Computed values

Compound	Space group	Case	Theory	Remark	Result
non-crystalline InGaZnO4 carrying 6.9 OH per nm² of surface	-	C atom (bonded to 3 H and Ga; one of 3 alike) of intact adsorbed GaMe3, at a coverage of 0.86/nm²	r2SCAN ΔSCF on r2SCAN+rVV10 geometries	not checked against measurements; one small patch, and a learned potential made the glass; the surface is metastable, as it has a lower form; at best metastable, as a reacted form is lower	core-level C 1s binding-energy shift (relative to C bonded to 3 H and Ga in gaseous GaMe3) -1.36 eV; initial-state part of the C 1s shift (relative to C bonded to 3 H and Ga in gaseous GaMe3) -0.33 eV; final-state (screening) part of the C 1s shift (relative to C bonded to 3 H and Ga in gaseous GaMe3) -1.03 eV
(101)-oriented α-cristobalite SiO2 with a single-silanol surface concentration of 4.9 × 10¹⁴ cm⁻²	-	C atom (in C6H18N3Sn; bonded to 3 H and N; one of 6 alike) of the adsorbed product of the step O-H* + Sn(NMe2)4 → O-Sn(NMe2)3* + HNMe2, at a coverage of 0.61/nm²	HSE06 ΔSCF on r2SCAN+rVV10 geometries	not checked against measurements; the product may have lower forms	core-level C 1s binding-energy shift (relative to C bonded to 3 H and N in gaseous Sn(NMe2)4) 0.46 eV
bare RuAl(110)	-	C atom (bonded to 3 H and Si; one of 4 alike) of intact adsorbed SiMe4, coverage 1.00 per nm²	r2SCAN ΔSCF on r2SCAN+rVV10 geometries	not checked against measurements; the hole is probably overscreened in this small cell; a charge-transfer final state, so the main line may lie higher	core-level C 1s binding-energy shift (relative to C bonded to 3 H and Si in gaseous SiMe4, after adding the adsorbate-free surface's work function) -0.08 eV; final-state (screening) part of the C 1s shift (relative to C bonded to 3 H and Si in gaseous SiMe4, after adding the adsorbate-free surface's work function) -0.98 eV
bare α-Al2O3(0001)	-	C atom (in CH3Al; bonded to 3 H and Al) of reacted AlHMe2 (split into CH3Al (on O), H (on Al) and CH3 (on Al)), coverage 0.73 per nm²	HSE06 ΔSCF on r2SCAN+rVV10 geometries	not checked against measurements; other products may be lower	core-level C 1s binding-energy shift (relative to C bonded to 3 H and Al in gaseous AlHMe2) -1.56 eV
4H-SiC	P63mc	yttrium-on-silicon substitution, 4H polytype, charge -1, on the Si site with 4 C at 1.88 to 1.89 Å, atom: C with 3 Si at 1.81 to 1.82 Å and 1 Y at 2.22 Å, 2.2 Å from the defect	r2SCAN ΔSCF	such values missed their lab check	core-level C 1s binding-energy shift (relative to the same site in the perfect crystal) -1.56 eV; core-level C 1s binding-energy shift (relative to the mean over C's sites in the perfect crystal) -1.59 eV; initial-state part of the C 1s shift (relative to the same site in the perfect crystal) -1.49 eV; final-state (screening) part of the C 1s shift (relative to the same site in the perfect crystal) -0.07 eV
bare β-Ga2O3 (010) surface	-	C atom (in C2H5S; bonded to 3 H and C) of reacted EtSH (split into C2H5S (on Ga) and H (on O)), at a coverage of 0.73/nm²	HSE06 ΔSCF on r2SCAN+rVV10 geometries	not checked against measurements; the surface is metastable, as it has a lower form; other products may be lower	core-level C 1s binding-energy shift (relative to C bonded to 3 H and C in gaseous EtSH) -0.22 eV
uncovered (0001) face of ruthenium	-	C atom (bonded to 3 H and N; one of 8 alike) of intact adsorbed Hf(NMe2)4, at a coverage of 0.99/nm²	PBEsol ΔSCF on r2SCAN+rVV10 geometries	not checked against measurements	core-level C 1s binding-energy shift (relative to C bonded to 3 H and N in gaseous Hf(NMe2)4, after adding the adsorbate-free surface's work function) -0.27 eV
H–Si(100)(2×1) with one Si–H bond per dimer atom	-	C atom (in CH3; bonded to 3 H, and to Si of the surface) of reacted CH2 (turned into CH3 (with H from the slab, on Si)), at a coverage of 0.85/nm²	r2SCAN ΔSCF on r2SCAN+rVV10 geometries	not checked against measurements; other products may be lower	core-level C 1s binding-energy shift (relative to C bonded to 4 H in gaseous CH4) -2.07 eV; initial-state part of the C 1s shift (relative to C bonded to 4 H in gaseous CH4) 0.68 eV; final-state (screening) part of the C 1s shift (relative to C bonded to 4 H in gaseous CH4) -2.75 eV